Q: What does PBEsol give for the CdPb2SSe2 (010) surface (No. 44) (film 8.9 angstroms in thickness)?
A: The E_surf is 0.28 J/m².

Task: estimate the HSE06 result for a neutral Mo vacancy in WMo2Al (P42/mmc) (32-atom cell, from the pure elements) (remark: doubtful: it includes the strain energy of another functional's geometry).
Answer: defect formation energy 4.10 eV

Task: estimate the r2SCAN result for a neutral Co-site vacancy (V_Co) in CoPdTi4 (No. 123) (supercell size: 24 atoms, reference: pure elements).
Answer: defect formation energy 2.01 eV

Task: estimate the HSE06 result for In substituting for Sn in ilmenite CdSnO3 (R-3) (1 in 8).
Answer: computed widest gap in the density of states around E_F 2.264 eV, computed ε(lowest unoccupied) − ε(highest occupied) 0.000 eV, total spin magnetic moment of the cell 1 μ_B and maximum atom-resolved spin moment 0.128 μ_B
Experimentally, undoped CdSnO3 (ilmenite, R-3) has a band gap of 3.07 eV.

Q: What does PBEsol+SOC give for the (0001) surface of Pt2Cu (P63/mmc) (19.7 Å film)?
A: The electron work function is 5.78 eV.

Task: estimate the HSE06 result for a neutral W-site vacancy (V_W) (site 2 of 2) in O8W2Zr (No. 31) (supercell size: 44 atoms).
Answer: average outward displacement of the defect's nearest neighbors -0.686 Å and largest host-atom relaxation distance 1.188 Å

Task: estimate the HSE06 result for Ga2YZn2 (No. 139) (remark: doubtful: it includes the strain energy of another functional's geometry).
Answer: formation energy per atom -0.45 eV per atom

Task: estimate the r2SCAN result for Mg5Rh6V (No. 65).
Answer: density of electronic states g(E) within roughly 0.4 eV on either side of the Fermi level 0.448 states/eV per atom

Task: estimate the HSE03 result for the Pd6SiZn (100) surface (No. 139) (film 4.0 angstroms in thickness).
Answer: electron work function 4.94 eV

Task: estimate the HISS result for the Cd2MgS4Zn (11-20) surface (No. 160) (film 10.0 angstroms in thickness).
Answer: ionization potential (IP) 7.05 eV

Task: estimate the PBEsol result for the NiRu (11-20) surface (No. 156) (film 7.9 angstroms in thickness).
Answer: E_surf 3.09 J/m²

Task: estimate the PBEsol result for a (11-20) film of HgZn2S3 (about 8 Å thick (on the ordered crystal's own axes)).
Answer: electron affinity χ 4.28 eV

Task: estimate the mBEEF result for a neutral interstitial N atom (N_i) in Au2NiZn (No. 123) (supercell size: 32 atoms).
Answer: density of electronic states g(E) within roughly 0.4 eV on either side of the Fermi level 0.409 states/eV per atom

Q: What does BEEF-vdW give for a (110) surface slab of Au8Cu2Mn (thickness t ≈ 8 Å (ordered-cell indices))?
A: The electron work function is 5.00 eV.

Q: What does r2SCAN give for a Fe dopant on a Co site (Fe_Co) in CoScSn4 (No. 69) (1-in-4 replacement) (remark: doubtful)?
A: The spin polarization P close to the Fermi level is 0.64 %, the total spin magnetic moment of the cell is 0.909 μ_B and the maximum atom-resolved spin moment is 2.319 μ_B.

Q: What does HSE06 give for a neutral Ti-on-Mo antisite (site 2 of 3) in TiMo7 (R-3m) (32-atom cell)?
A: The density of electronic states g(E) within roughly 0.4 eV on either side of the Fermi level is 0.456 states/eV per atom.

Task: estimate the PBEsol result for an O dopant on a N site (O_N) (next to 1 Ti and 5 Zr) in N4TiZr3 (No. 2) (1-in-16 replacement).
Answer: density of electronic states g(E) within roughly 0.4 eV on either side of the Fermi level 0.370 states/eV per atom

Task: estimate the PET-OMat-S (machine-learned potential) result for the CrGa2Sb2 (010) surface (No. 72) (film 5.8 angstroms in thickness).
Answer: E_surf 0.15 J/m²

Q: What does RPA@r2SCAN give for AlGaSi2O6 (P31m)?
A: The ΔH_mix relative to GaSiO3 (P-31m) and AlSiO3 (P-31m) is -15.93 meV/atom.

Q: What does PET-OMat-S+D3(BJ) (machine-learned potential) give for a Hf dopant on an Y site (Hf_Y) (site 2 of 2) in BrHIY (No. 187) (1-in-8 replacement)?
A: The ΔE_sub is 2.14 eV.

Q: What does HSE06 give for the CuMg6Pd2 (11-20) surface (No. 164) (film 9.1 angstroms in thickness) (remark: doubtful)?
A: The density of electronic states g(E) within roughly 0.2 eV on either side of the Fermi level is 0.324 states/eV per atom.

Task: estimate the r2SCAN result for an Ag dopant on an Ir site (Ag_Ir) (site 1 of 2) in Co3Ir3W2 (No. 38) (1-in-12 replacement).
Answer: density of electronic states g(E) within roughly 0.4 eV on either side of the Fermi level 0.553 states/eV per atom, spin polarization P close to the Fermi level 7.76 %, total spin magnetic moment of the cell 12.71 μ_B and maximum atom-resolved spin moment 1.558 μ_B

Task: estimate the r2SCAN result for a neutral Al vacancy (site 2 of 3) in Y2Pd3AgAl4 (P-4m2) (30-atom cell).
Answer: average outward displacement of the defect's nearest neighbors -0.230 Å and largest host-atom relaxation distance 0.232 Å

Q: What does HSE06 give for the Ag6Au7 (10-11) surface (No. 166) (film 9.3 angstroms in thickness) (remark: doubtful: the k-mesh, or the interpolation on it, may be too coarse)?
A: The density of electronic states g(E) within roughly 0.2 eV on either side of the Fermi level is 0.208 states/eV per atom.